MgAuIn, (110) film, about 9 Å thick by PBEsol => average DOS within approximately ±0.2 eV of the Fermi level 0.392 states/eV per atom
Nb2Au3 (I4/mmm) by r²SCAN => min. optical phonon freq. at Γ (imag. as negative) 57.79 cm-1
(001)-oriented cotunnite PbCl2 surface (Pnma), 5.0 Å film by HSE06 => conduction band minimum below the vacuum level 4.67 eV
(110)-oriented InSnI3 surface (C2/m), 8.6 Å film by HSE06 => calculated Eg 2.73 eV
(111)-oriented Ni6BSn2 surface (Fm-3m), 17.4 Å film by r2SCAN+rVV10 => average DOS within approximately ±0.2 eV of the Fermi level 0.641 states/eV per atom
Pd5Sn (R32), Au substituting for Pd (next to 10 Pd and 2 Sn), 1 in 20 by rMS-RPBEl (remark: doubtful: it includes the strain energy of another functional's geometry) => substitution energy E_sub 0.07 eV
VRh8, (100) film, about 8 Å thick ({110} on the underlying cubic axes), with Ir for the outermost Rh by LDA => work function 4.82 eV
In4Al3As4Sb3 (Cm), Si incorporated on the Al sublattice (Si_Al) (next to 3 As and 1 Sb), 1 in 9 by LDA => calculated ε(lowest unoccupied) − ε(highest occupied) 0.000 eV
Co2HfSi2 (I4/mmm), Ga incorporated on the Co sublattice (Ga_Co), 1 in 10 by r²SCAN => average DOS within approximately ±0.4 eV of the Fermi level 0.499 states/eV per atom
YAgSSe (P2_1) by PET-MAD-S 1.6 (machine-learned potential) => E_form -1.52 eV/atom
(100)-oriented Cs2VF4 surface (I4/mmm), 8.5 Å film by HSE03 (remark: not the ground state) => E_vac − E_VBM 2.44 eV
Sc2Sb (P4/nmm) by r2SCAN+SOC (remark: doubtful: it includes the strain energy of another functional's geometry) => E_form -0.91 eV/atom
(100)-oriented CoNi3 surface (Imm2), 3.7 Å film by r²SCAN => largest atomic spin magnetic moment 2.195 Bohr magnetons
(110)-oriented Ra2Si surface (Fm-3m), 11.4 Å film by HSE06 => conduction band minimum below the vacuum level 2.29 eV
IrAl3 (P4_2/mnm), Fe incorporated on the Ir sublattice (Fe_Ir), 1 in 8 by r²SCAN => substitution energy E_sub 1.62 eV
CsPbI3 (Cmcm), neutral I antisite on the Pb site (I_Pb), 30-atom cell, from the pure elements by HSE06 (remark: doubtful: it includes the strain energy of another functional's geometry) => formation energy 4.11 eV
Cd2Zn2Hg2S3Se3 (Cm) by PET-MAD-S 1.6 (machine-learned potential) => arithmetic mean of the Voigt and Reuss shear moduli 18.74 GPa, E_VRH 50.58 GPa, Γ-point frequency of the computational cell's topmost phonon branch 299.0 cm-1, energy of mixing ΔE_mix (reference states: Cd2Hg4S3Se3 and Cd2Zn4S3Se3, both in space group Cm) 11.57 meV/atom, Poisson's ratio (Voigt–Reuss–Hill average) 0.349, polycrystalline P-wave velocity 3.677 km/s
UNI (P4/nmm), 2D sheet, 1 layer by rVV10+SOC (remark: doubtful) => average DOS within approximately ±0.2 eV of the Fermi level 0.987 states/eV per atom
Co6NiSi7 (C2/m), neutral Co-site vacancy (V_Co) (site 1 of 3), 28-atom cell, from the pure elements by PBEsol => formation energy 0.90 eV
(110)-oriented BaCuSn surface (C2/m), 16.6 Å film by r²SCAN => work function 2.58 eV
NbVO5 (Pnma), Ge incorporated on the O sublattice (Ge_O) (site 3 of 4), 1 in 20 by r²SCAN (remark: doubtful: differences from other cells or methods may come from unequal k-meshes, smearings or other settings) => largest atomic spin magnetic moment 1.357 Bohr magnetons
BaPdAlSi2 (I-4m2) by PBEsol => average DOS within approximately ±0.2 eV of the Fermi level 0.269 states/eV per atom, arithmetic mean of the Voigt and Reuss shear moduli 50.97 GPa, E_VRH 128.1 GPa, elastic stiffness constant C11 149.8 GPa, elastic stiffness constant C12 52.10 GPa, elastic stiffness constant C13 60.88 GPa
AgBO2 (C2/c) by HSE12 => calculated Eg 3.73 eV
Sr2Zr2Sb2OF2 (I4/mmm), neutral F self-interstitial (F_i), 36-atom cell, from the pure elements by r²SCAN => formation energy -3.31 eV
Mg2SeTe (R-3m), (11-20) surface, 6.0 Å film by LDA => E_vac − E_VBM 4.45 eV
CoPSe (Pca2_1) by PBEsol => Debye temperature (elastic) 577.5 K
ordered SnS0.5Se1.5 (R-3m), 2D sheet, 1 layer by r2SCAN+rVV10 => E_vac − E_VBM 6.46 eV
Ga3BNP3 (Amm2), neutral N vacancy, 48-atom cell, from the pure elements by HSE06 (remark: doubtful: it includes the strain energy of another functional's geometry) => formation energy 2.41 eV
Y4RuNi3 (P4/mmm), (110) surface, 7.1 Å film by r²SCAN => average DOS within approximately ±0.2 eV of the Fermi level 0.859 states/eV per atom
Ta4Ru3Al (P4/mmm) by PET-OMAD-S (machine-learned potential) => arithmetic mean of the Voigt and Reuss shear moduli 81.94 GPa, E_VRH 217.9 GPa, elastic stiffness constant C11 366.4 GPa, elastic stiffness constant C12 116.5 GPa, elastic stiffness constant C13 171.0 GPa, elastic stiffness constant C33 272.7 GPa
BaTi4O6 (P4/mmm) by HSE06 => average DOS within approximately ±0.4 eV of the Fermi level 0.312 states/eV per atom
(110)-oriented SrO2 surface (Immm), 9.1 Å film by HISS => calculated Eg 4.80 eV